compound  case  functional  remark  result
clean (111) facet of Cu  reaction PhSH → SPh* + H* (by S-H scission; PhSH = benzenethiol), lateral cell area: 0.88 nm²  optB88-vdW//r2SCAN+rVV10  r2SCAN+rVV10 missed its lab check on barriers  activation barrier (from the adsorbed state) 0.62 eV; transition-state energy (relative to the separated reactants) -0.35 eV
GaN(10-10), outermost Ga atoms each bonded to one NH2, outermost N atoms each bonded to one H  reaction N-H* + HfCl4 → N-HfCl3* + HCl (first ligand exchange), 0.99 nm² slab cell  HSE06-D3(BJ)//r2SCAN+rVV10  r2SCAN+rVV10 missed its lab check on barriers; a higher saddle may lie on the way  activation barrier (from the adsorbed state) 0.86 eV; transition-state energy (relative to the separated reactants) -1.80 eV; reverse barrier (from the adsorbed products) 0.47 eV; overall barrier (largest rise from any state to a later one, desorption included) 2.13 eV
clean Si(001)-2×1 with rebonded SB steps  reaction AsH3(g) → AsH2* + H* (dissociative adsorption) at two neighbouring rebonded atoms at a step's foot (bare Si and bare Si), 4.73 nm² cell  rev-vdW-DF2//r2SCAN+rVV10  r2SCAN+rVV10 missed its lab check on barriers; the steps were kept buckled, though a level form with spins is lower in some methods  activation barrier (from the adsorbed state) 0.18 eV; transition-state energy (relative to the separated reactants) -0.30 eV
TiN(111), with a full layer of O in the places of the next N, and H on one O in three  reaction O-H* + TiCl4 → O-TiCl3* + HCl, 0.93 nm² cell  r2SCAN+rVV10  this method missed its lab check on barriers; a structure isn't fully relaxed  activation barrier (from the adsorbed state) 0.56 eV; transition-state energy (relative to the separated reactants) -0.36 eV
hydroxylated monoclinic HfO2(001) with 7.6 bridging OH/nm²  reaction O-H* + HfCl4 → O-HfCl3* + HCl (first ligand exchange), 1.06 nm² slab cell  rev-vdW-DF2//r2SCAN+rVV10  r2SCAN+rVV10 missed its lab check on barriers; a higher saddle may lie on the way; a lower path may exist; the saddle covers only a later part of the step  activation barrier (from the adsorbed state) 1.36 eV; transition-state energy (relative to the separated reactants) -0.98 eV; reverse barrier (from the adsorbed products) 0.64 eV
GaN(0001) with H background coverage around the reaction site  reaction CH3* + H* → CH4(g) (recombinative desorption) at two neighbouring top atoms (Sc-CH3 and Ga-H), H coverage of 3/4 monolayer, surface supercell of 1.05 nm²  r2SCAN+rVV10  this method missed its lab check on barriers  activation barrier 1.35 eV
Ir(111) with 1.0×10¹⁴ cm⁻² F adsorbed on the terrace  etch step *Ir + *F → IrF(g) (the Ir is an adatom, and takes F from the terrace), lateral cell area of 1.02 nm²  rev-vdW-DF2//r2SCAN+rVV10  not checked against measurements; another form of the site takes a further ligand with no barrier; its electronic state is in doubt; the saddle may be that of another motion  activation barrier 0.29 eV; reverse barrier (from the adsorbed products) 0.46 eV
otherwise hydrogen-covered (110) surface of silicon  reaction CH3* + H* → CH4(g) (recombinative desorption) at two top atoms that surface each other across a trough (Si-CH3 and Ge-H), periodic cell with a 1.25 nm² cross section  HSE06-D3(BJ)//r2SCAN+rVV10 with a ωB97M-V cluster correction  r2SCAN+rVV10 missed its lab check on barriers  activation barrier (from the start of the path) 3.07 eV
methylated amorphous SiO2 (a model of SiOCH), with 2.8 Si-CH3 and 1.4 OH per nm²  reaction O-H* + Si(OH)(OtBu)3 → O-Si(OtBu)3* + H2O (Si(OH)(OtBu)3 = tris(tert-butoxy)(hydroxy)silane), 1.45 nm² cell  r2SCAN+rVV10  this method missed its lab check on barriers; one patch of a glass that a learned potential made; the slab may have a lower form  activation barrier (from the adsorbed state) 1.66 eV; transition-state energy (relative to the separated reactants) 0.58 eV
otherwise H-covered InN(0001)-2×2 with N adatoms  reaction NH2* + H* → NH3(g) (recombinative desorption) at an adatom and the nearest rest atom (N-H and In-NH2), 1.30 nm² cell  RPBE//r2SCAN+rVV10  r2SCAN+rVV10 missed its lab check on barriers  activation barrier 1.66 eV; reverse barrier (from the adsorbed products) 0.34 eV
Mo(110), with half a layer of O in threefold hollows (2×1)  etch step HCl(g) → Cl (on 3 Mo) + H (on 1 O) (HCl splitting its H-Cl bond, starting over Mo and O), lateral cell area of 1.12 nm²  r2SCAN+rVV10  not checked against measurements; no saddle was found; the barrier from the intact adsorbed state is unknown  activation barrier (from the start of the path) 0.00 eV
otherwise clean Ge(001)-2×1 with an in-plane strain of −3.0%  reaction SiH2* → SiH* + H* (decomposition of an adsorbed fragment; the group's H moves to a surface Ge atom that is two bonds from its site) bridging the two atoms of one dimer (Ge and Ge), 2.41 nm² slab cell  rev-vdW-DF2//r2SCAN+rVV10  r2SCAN+rVV10 missed its lab check on barriers; the surface rearranged as it relaxed  activation barrier 1.34 eV; reverse barrier 0.87 eV